Computed values

| Crystal | Symmetry | Case | Theory | Remark | Result |
|---|---|---|---|---|---|
| reaction SiH3CH3* → CH3* + SiH3* on Si-terminated C54-TiSi2(111) precovered with 10.3 CH3 per nm² | - | 1.36 nm² of surface per periodic cell | harmonic transition-state theory on rev-vdW-DF2 | this method missed its lab check on clean surfaces' barriers; the surface itself rearranges; the layer rearranges into a lower form than its reference; the layer has a lower arrangement that the search missed; counts from the reactant's rearranged layer; may include a further rebuilding of the surface; the barrier may be too low, as DFT didn't follow the whole path | log10 of the forward rate constant in s⁻¹ at 200 °C -18.7; log10 of the forward rate constant in s⁻¹ at 300 °C -13.2; log10 of the forward rate constant in s⁻¹ at 400 °C -9.3 |
| clean Au(111) | - | ordered monolayer of the sulfonic acid C18H38O3S (R-SO3H → RSO3* + ½ H2, R = octadecyl), areal density 3.43 nm⁻², 1-molecule supercell | r2SCAN+rVV10 on rev-vdW-DF2 geometries | not checked against measurements; without the herringbone reconstruction | SAM formation energy per molecule vs the unfunctionalized surface and gas-phase precursor (negative if exothermic) -1.60 eV; bare-surface work function Φ$_{0}$ 5.26 eV |
| monoclinic ZrO2 | P21/c | F on O's site next to Hf on Zr's site, charge +1, on the O site with 3 Zr at 2.05 to 2.16 Å, atom: F with 1 Hf at 2.15 Å, 2 Zr at 2.21 to 2.31 Å and 6 O at 2.51 to 2.78 Å, part of the defect | HSE06 ΔSCF on r2SCAN geometries | such values missed their lab check, which had only other elements | F 1s binding energy minus that of fluorine substituting for oxygen in charge state +1 0.00 eV |
| Cu$_{2}$O (bulk) | Pn-3m | etch reaction 1/2 Cu2O(s) + HCl(g) + NH3(g) → CuCl(NH3)(g) + 0.5 H2O(g) | RPBE//r2SCAN+rVV10 | only r2SCAN+rVV10 has a lab check's verdict | overall reaction energy per atom removed -0.75 eV |
| rutile (TiO$_{2}$) | - | nickel replacing titanium, charge +1, spin 1/2, about C1 symmetry, nucleus: O with 1 Ni at 1.85 Å and 2 Ti at 1.93 to 2.00 Å, 3.71 Å from the atom with the most spin | r2SCAN on HSE06 geometries | this charge is never the stable one; the ground state is unsure | ¹⁷O quadrupole coupling constant -6.55 MHz; spin-up minus spin-down electron count in the atom's Voronoi cell 0.004 electrons |
| bare Ir(111) | - | ordered monolayer of the carboxylic acid C5H10O2 (R-COOH → RCOO* + ½ H2, R = butyl), 4.49 molecules per nm², 2 per cell | optB88-vdW on rev-vdW-DF2 geometries | not checked against measurements; a thicker slab probably binds a little more strongly | SAM formation energy per molecule vs the unfunctionalized surface and gas-phase precursor (negative if exothermic) -1.23 eV |
| a-In–Ga–Zn–O with cation ratio In:Ga:Zn = 3:1:1 | - | In atom (neighbours O at 2.07, 2.15, 2.21 and 2.34 Å; nearest metal In at 3.02 Å; 2.2 Å from the defect) with the most spin in its sphere at an O vacancy holding one H (charge 0; as H on metal; the missing O was bonded to 1 In and 3 Zn; nearest metals Zn at 2.0 Å, Zn at 2.0 Å, In at 2.2 Å, Zn at 2.8 Å and In at 3.0 Å) | HSE06 on r2SCAN geometries | a learned potential made the glass; it may ionize in a larger cell; this form is never the stable one in HSE06 | s contribution to the local spin moment in the PAW sphere 0.083 electrons; spin-up minus spin-down p occupancy of the atom's PAW sphere 0.046 electrons; d-projected spin population within the atomic PAW sphere 0.007 electrons |
| a regular Hf atom (as a self-trapping site) near the interface of La-doped HfO2/SiO2 on Si(001) | - | 3.9 Å into the amorphous HfO2 from interface 2, the first interface of SiO2 with HfO2, at a site bonded to 5 O | HISS | one site in one model; shallow levels aren't counted | defect charge stable across the Si bandgap 0.00 e |